Formula & Symmetry & Method & Remark & Result \\
\hline
nickel oxide (NiO) & No. 166 & mBEEF & - & magnetic moment per atom 0.00 μ_B/atom \\
Sc-Cu compound Sc$_4$Cu$_3$ & No. 166 & BEEF-vdW & doubtful: it includes the strain energy of another functional's geometry & heat of formation -0.12 eV/atom \\